Formula; System; Functional; Remark; Result
adsorbate-free amorphous HfO2; etch step F2(g) → 2 F (together on 1 Hf), with the surface's Hf-O and O-O formed, and O-Hf parted (F2 breaking its F-F bond), 1.19 nm^2 surface supercell; r2SCAN+rVV10; "not checked against measurements; no saddle was found; one patch of a glass that a learned potential made"; activation barrier (from the start of the path) 0.00 eV
H-terminated AlN(0001) apart from the reaction site; reaction C2H5* + H* → C2H6(g) (recombinative desorption) at two neighbouring top atoms (Al-C2H5 and Al-H), H on 3 of every 4 surface atoms, 1.00 nm² slab cell; ωB97M-V//r2SCAN+rVV10; "r2SCAN+rVV10 missed its lab check on barriers; the saddle covers only part of the step"; "activation barrier 3.15 eV; overall barrier (largest rise from any state to a later one, desorption included) 3.16 eV"
amorphous SiO2 with 1.4 free OH per nm²; ligand transfer O* + TaF5 → O-TaF4* + F*, which hands F to a top Si atom (originally bonded to 4 O), 1.45 nm² cell; ωB97M-V//r2SCAN+rVV10; "not checked against measurements; a higher saddle may lie on the way; a lower path may exist; one patch of a glass that a learned potential made; the barrier may be largely the molecule's release from another site; the site is in a strained three-membered ring; the surface is metastable, as it has a lower form"; "activation barrier (from the adsorbed state) 1.11 eV; transition-state energy (relative to the separated reactants) -0.25 eV; overall barrier (largest rise from any state to a later one) 1.11 eV"
amorphous Si3N4 with 4.3 NH2 and 4.3 NH per nm²; "etch step (*N)2SiF2 + HCl(g) → (*N)SiClF2 + *NH (HCl breaking the Si-N back bond; once the site has reacted with 1 HF), at the Si that starts bonded to F at 1.59, F at 1.60, N at 1.71 and N at 1.73 Å, whose 1.71 Å bond breaks, 1.16 nm² cell"; r2SCAN+rVV10; "this method missed its lab check on barriers; a higher saddle may lie on the way; a proton is already shared or passed in the adsorbed state; its edge-sharing tetrahedra may be unusually reactive; one patch of a glass that a learned potential made; one site of one small amorphous model; the saddle covers only a later part of the step; the saddle may be that of another motion; the surface is metastable, as it has a lower form"; activation barrier (from the adsorbed state) 1.50 eV
(2×1)-reconstructed Ge(100) carrying one H on every dimer atom; etch step (*Ge)2(*GeH)GeF + F(g) → (*Ge)(*GeH)GeF2 + *Ge• (F• breaking the Ge-Ge back bond), 1.28 nm^2 surface supercell; rev-vdW-DF2//r2SCAN+rVV10; "r2SCAN+rVV10 missed its lab check on barriers; a barrierless path may exist; a lower path may exist; its electronic state is in doubt; semilocal DFT tends to lower or remove radicals' barriers; the etchant has already bound at the start; the saddle may be that of another motion"; "activation barrier (from the start of the path) 0.03 eV; transition-state energy (relative to the separated reactants) -3.35 eV"
clean GaP(110); "reaction H2Se(g) → SeH* + H* (dissociative adsorption; SeH goes to the Ga atom and H to the P atom) at two bonded surface atoms (bare Ga and bare P), 1.25 nm² cell"; RPBE//r2SCAN+rVV10; r2SCAN+rVV10 missed its lab check on barriers; "activation barrier (from the adsorbed state) 0.61 eV; transition-state energy (relative to the separated reactants) 0.28 eV; reverse barrier 1.05 eV"
hydroxylated β-Ga2O3(010), with 5.8 terminal OH and 5.8 bridging OH per nm²; reaction O-H* + Ti(OiPr)4 → O-Ti(OiPr)3* + iPrOH (first ligand exchange), 1.37 nm² cell; ωB97M-V//r2SCAN+rVV10; "r2SCAN+rVV10 missed its lab check on barriers; crowded by its periodic images"; "activation barrier (from the adsorbed state) 0.21 eV; transition-state energy (relative to the separated reactants) -1.74 eV; reverse barrier (from the adsorbed products) 0.21 eV"
otherwise H-covered Ge(001)-2×1; reaction I* + H* → HI(g) (recombinative desorption) at the two atoms of one dimer (Ge-I and Sn-H), 2.56 nm² cell; HSE06-D3(BJ)//r2SCAN+rVV10 with a ωB97M-V cluster correction; r2SCAN+rVV10 missed its lab check on barriers; "activation barrier 1.69 eV; reverse barrier (from the adsorbed products) 0.06 eV; overall barrier (largest rise from any state to a later one, desorption included) 2.18 eV"
NH2/H-terminated Si(100)-(2×1) (one of each per dimer, all NH2 on the same side of the dimer row); reaction N-H* + Sn(NMe2)4 → N-Sn(NMe2)3* + HNMe2 (first ligand exchange), slab area 1.18 nm² per cell; r2SCAN+rVV10; this method missed its lab check on barriers; "activation barrier (from the adsorbed state) 0.48 eV; transition-state energy (relative to the separated reactants) -0.40 eV; reverse barrier (from the adsorbed products) 0.48 eV; overall barrier (largest rise from any state to a later one, desorption included) 0.48 eV"
hydroxylated In2O3 (bixbyite) (111), 3.4 bridging OH/nm^2; "reaction (O)2InMe* + H2O → (O)2In(OH)* + CH4 (co-reactant's ligand exchange; following O-H* + InMe3 → O-InMe2* + CH4 and then O-H* + O-InMe2* → (O)2InMe* + CH4; the grafted In is bonded to three O of the surface), periodic surface cell, 1.78 nm²"; rev-vdW-DF2//r2SCAN+rVV10; "r2SCAN+rVV10 missed its lab check on barriers; the barrier may be largely the molecule's release from another site"; "activation barrier (from the adsorbed state) 1.77 eV; transition-state energy (relative to the separated reactants) 1.01 eV; reverse barrier (from the adsorbed products) 1.34 eV"
otherwise H-covered diamond(110); "reaction C2H2(g) → C2H2* (addition to dangling bonds; one C atom bonds to the bare site) at a bare C atom, adsorbate on an adjacent C: H, cell area: 1.07 nm²"; HSE06-D3(BJ)//r2SCAN+rVV10; r2SCAN+rVV10 missed its lab check on barriers; "activation barrier (from the adsorbed state) 0.56 eV; transition-state energy (relative to the separated reactants) 0.32 eV; reverse barrier 0.88 eV; overall barrier (largest rise from any state to a later one) 0.56 eV"
hydroxylated rutile-phase SnO2(110) bearing 4.7 terminal and 4.7 bridging OH groups per nm²; reaction OH* + H2S → SH* + H2O (surface group's replacement), periodic surface cell, 1.29 nm²; RPBE//r2SCAN+rVV10; "not checked against measurements; sensitive to the slab's thickness"; "activation barrier (from the adsorbed state) 1.33 eV; transition-state energy (relative to the separated reactants) 1.35 eV; reverse barrier (from the adsorbed products) 1.26 eV"
clean ZnS(110) in the B3 (zinc-blende) structure; "etch step *SH + *SH → *S + H2S(g) (H2S forming from SH and a neighbouring SH; once the site has reacted with 2 HF), 1.22 nm^2 surface supercell"; RPBE//r2SCAN+rVV10; "not checked against measurements; a higher saddle may lie on the way; a lower path may exist; the initial surface may have a lower form; the saddle covers only a later part of the step; the saddle may be that of another motion"; activation barrier (from the start of the path) 1.39 eV
Si0.5Ge0.5(100), with OH on each dimer's Si and H on its Ge, on alternate sides of the row; reaction O-H* + TiCl4 → O-TiCl3* + HCl (first ligand exchange), 1.22 nm² cell; HSE06-D3(BJ)//r2SCAN+rVV10; "r2SCAN+rVV10 missed its lab check on barriers; one random arrangement of the alloy"; "activation barrier (from the adsorbed state) 0.60 eV; transition-state energy (relative to the separated reactants) -0.39 eV; reverse barrier (from the adsorbed products) 0.44 eV; overall barrier (largest rise from any state to a later one, desorption included) 0.60 eV"
β-ZrF4(100) with one added ZrF4 unit; ligand transfer F* + BCl3 → Cl* + BFCl2, which hands Cl to the added Zr atom (originally bonded to 6 F), 1.54 nm² cell; ωB97M-V//r2SCAN+rVV10; r2SCAN+rVV10 missed its lab check on barriers; "activation barrier (from the adsorbed state) 0.08 eV; transition-state energy (relative to the separated reactants) -0.32 eV; reverse barrier (from the adsorbed state) 0.33 eV"
bare GaN(10-10); reaction N2H4 → NHNH2* + H* (dissociative adsorption), 0.99 nm² cell; rev-vdW-DF2//r2SCAN+rVV10; r2SCAN+rVV10 missed its lab check on barriers; "activation barrier (from the adsorbed state) 0.12 eV; transition-state energy (relative to the separated reactants) -1.86 eV; reverse barrier 0.52 eV"
hydroxylated wurtzite ZnO(10-10) with 3.0 terminal OH, 3.0 bridging OH and 3.0 H2O per nm²; reaction O-H* + AlMe2(OiPr) → O-AlMe(OiPr)* + CH4 (first ligand exchange), periodic surface cell, 1.34 nm²; ωB97M-V//r2SCAN+rVV10; r2SCAN+rVV10 missed its lab check on barriers; "activation barrier (from the adsorbed state) 1.01 eV; transition-state energy (relative to the separated reactants) -1.15 eV; reverse barrier (from the adsorbed products) 0.96 eV"
Nb2O5 glass; reaction Nb-O + CH3OH → Nb-OCH3 + H-O of one molecule with one Nb-O bond, one typical bond, r = 2.05 Å, θ(Nb–O–Nb) = 110°, nearest neighbors of attacked Nb: 7 O, of leaving O: 2 Nb; r2SCAN on r2SCAN+rVV10 geometries; "barely checked against measurements; a learned potential made the glass; other bonds change too; probably about 0.2 eV too low, to judge by coupled cluster on molecules; the search is unsure in glasses with a metal; includes the molecule's move from another atom, where it may react more easily; the attacked bond doesn't fully break"; activation barrier (from the molecule's lowest state beside the bond) 1.36 eV
otherwise hydrogen-terminated 4H-SiC(11-20) surface; "reaction GeH4(g) → GeH3* + H* (dissociative adsorption; GeH3 goes to the C atom and H to the Si atom) at two bonded surface atoms (bare Si and bare C), slab area 1.07 nm² per cell"; rev-vdW-DF2//r2SCAN+rVV10; r2SCAN+rVV10 missed its lab check on barriers; "activation barrier (from the adsorbed state) 0.27 eV; transition-state energy (relative to the separated reactants) -0.10 eV; reverse barrier 2.26 eV; overall barrier (largest rise from any state to a later one) 0.27 eV"